Q: What does hybrid DFT (HSE06) give for monoclinic Cu2GeS3 ((100) plane strained biaxially by -2%)?
A: The maximum first-shell Ge–neighbour separation r_max is 2.305 angstrom.

Task: estimate the LAK result for In8AsP3Sb4 (space group C2).
Answer: hole conductivity effective mass (directional harmonic mean) 0.118 m_e

Q: What does GFN1-xTB (tight binding) give for ReW3S8 (space group P-6m2) (remark: doubtful: it relaxed to a cell whose proportions differ from the given one's by over 8%)?
A: The calculated bandgap energy is 0.0 eV.

Q: What does vdW-DF-C09 give for MoLi2Se4 (space group Fd-3m) (remark: without LO-TO splitting)?
A: The highest optical phonon frequency at Γ is 343 cm-1.

Q: What does DFT (r2SCAN) give for Zr3MoC4 (space group I4/mmm) (on the lattice of Ti3MoC4)?
A: The calculated bandgap energy is 0.0 eV.

Task: estimate the DFT (r2SCAN) result for ZrFe2PbO6 (space group R32).
Answer: total magnetic moment per atom 1.0 μB/atom

Q: What does hybrid DFT (HSE06) give for KCs2HTe2O8 (space group C2/m)?
A: The calculated bandgap energy is 4.8 eV.

Task: estimate the DFT (r2SCAN) result for SnAuSb (space group F-43m).
Answer: cell volume per atom 26 Å³ per atom

Q: What does rev-vdW-DF2 give for ZrHf3SSe7 (space group Cm)?
A: The formation energy per atom is -1.4 eV/atom.

Task: estimate the GW (G₀W₀@PBE) result for Al5InN6 (space group P3m1) ((0001) plane strained biaxially by -3%).
Answer: calculated minimum vertical band gap 2.354 eV

Task: estimate the r2SCAN+rVV10 result for TiZr2S6 (space group P-31c).
Answer: cell volume per atom 22 Å³ per atom

Q: What does DFT-PBEsol give for SnTi2ZrS8 (space group C2/m) (+4.5% shear, axes [010] and [001])?
A: The density of states N(E) averaged over approximately EF ± 0.4 eV is 0.216 states/eV per atom, the ΔE vs. the undeformed cell is 2.388 meV/atom and the shearing stress is 0.802 GPa.

Task: estimate the DFT (r2SCAN) result for ZnSn4Te5 (space group R-3m).
Answer: mass per unit volume 6.434 g/cc, ⟨dNN⟩ 3.102 angstrom, lattice parameter a 4.420 angstrom, cell parameter along the c axis 53.91 angstrom and average distance from the Sn site to its 6 nearest neighbors 3.163 angstrom

Task: estimate the TM result for Mn3AlB4 (space group Pmmm) (remark: doubtful: it includes the strain energy of another functional's geometry).
Answer: formation energy per atom -0.5 eV/atom

Q: What does HSEsol give for C2H4N4 (space group P21/c)?
A: The calculated bandgap energy is 6.1 eV.

Task: estimate the SevenNet-0 (machine-learned potential) result for Ti2CuAl2 (space group R3m).
Answer: polycrystalline shear modulus in the Voigt-Reuss-Hill approximation 18.55 GPa, E_VRH 52.59 GPa, elastic tensor component C11 130.2 GPa, elastic tensor component C12 87.64 GPa, elastic tensor component C13 89.07 GPa and elastic tensor component C33 168.1 GPa

Task: estimate the PET-MAD-S 1.6+D3(BJ) (machine-learned potential) result for C6H4Br2O2S (space group Pc).
Answer: cell volume per atom 14 Å³ per atom

Q: What does DFT-PBEsol give for Bi3O4At (space group P4/mmm)?
A: The cell volume per atom is 19 Å³ per atom.

Task: estimate the DFT-PBEsol result for FeCoIn (space group I4mm).
Answer: mass per unit volume 9.207 g/cc, ⟨dNN⟩ 2.519 angstrom, lattice parameter a 2.998 angstrom, cell parameter along the c axis 9.212 angstrom and average distance from the In site to its 14 nearest neighbors 2.829 angstrom

Task: estimate the hybrid DFT (HSE06) result for BeCd5Te6 (space group P3m1).
Answer: electron band mass 0.12 m_e

Task: estimate the DFT (r2SCAN) result for Ta3Sb4 (space group I4/mmm) (fixed Zr3Sb4 cell).
Answer: density of states N(E) averaged over approximately EF ± 0.2 eV 0.563 states/eV per atom

Task: estimate the DFT (r2SCAN) result for Cd3MgTeSe3 (space group Cm).
Answer: hole conductivity effective mass (directional harmonic mean) 0.378 m_e

Q: What does r2SCAN+rVV10 give for Pd2SeS3 (space group P21)?
A: The min. Se–1NN distance is 2.240 angstrom and the maximum first-shell Se–neighbour separation r_max is 2.433 angstrom.

Task: estimate the DFT-PBEsol result for HgZn3Cu4Zr8 (space group Immm).
Answer: formation energy per atom -0.2 eV/atom